Computed values

Task: estimate the DFT-r2SCAN result for monoclinic Ca₄YScN₄ in #10.
Answer: magnetic moment 0.00 μB per atom

Task: estimate the DFT-r2SCAN result for Sn3WO6 in P21/m.
Answer: magnetic moment 0.00 μB per atom

Q: What does DFT-r2SCAN give for spinel AgIn₅S₈?
A: The magnetic moment is 0.00 μB per atom.

Task: estimate the r2SCAN+rVV10 result for rhombohedral CaYPS in #160.
Answer: magnetic moment 0.00 μB per atom

Q: What does r2SCAN+U give for tetragonal CsBa₂NiO₄ in #127 (remark: the magnetic order is undecided)?
A: The magnetic moment is 0.00 μB per atom.

Q: What does rev-vdW-DF2 give for Hf3C in Immm?
A: The magnetic moment is 0.00 μB per atom.

Q: What does DFT-r2SCAN give for BaSr6PbBe4Ti7O26 in Cm?
A: The magnetic moment is 0.00 μB per atom.

Q: What does r2SCAN+U give for rhombohedral ZnNi₃F₈ in #148 (remark: the magnetic order is undecided)?
A: The magnetic moment is 0.17 μB per atom.

Task: estimate the DFT-r2SCAN result for cubic BeS₂ in #205.
Answer: magnetic moment 0.00 μB per atom

Q: What does DFT-r2SCAN give for hexagonal Hf₂CSe in #194?
A: The magnetic moment is 0.00 μB per atom.

Task: estimate the r2SCAN+rVV10 result for rhombohedral germanium monotelluride (GeTe) in #166.
Answer: magnetic moment 0.00 μB per atom

Task: estimate the DFT-r2SCAN result for monoclinic FeRuP₈ in #5.
Answer: magnetic moment 0.00 μB per atom

Q: What does DFT-PBEsol give for orthorhombic Sc₂TiN₃ in #71?
A: The magnetic moment is 0.00 μB per atom.

Task: estimate the r2SCANh result for BaGa2O4 in Cm.
Answer: magnetic moment 0.00 μB per atom

Q: What does DFT-r2SCAN give for cubic Sc₂RuIr in #225?
A: The magnetic moment is 0.00 μB per atom.

Task: estimate the DFT-r2SCAN result for cubic Sc₃O₄ in #221.
Answer: magnetic moment 0.00 μB per atom